rhombohedral ZrHf2C2 in R-3m; r2SCAN; rms displacement at 298 K (Hf, c) 0.055 Å; rms displacement at 298 K (Hf, perpendicular to c) 0.061 Å; rms displacement at 298 K (Zr, c) 0.053 Å; rms displacement at 298 K (Zr, perpendicular to c) 0.057 Å; rms displacement at 298 K (C, c) 0.067 Å; rms displacement at 298 K (C, perpendicular to c) 0.067 Å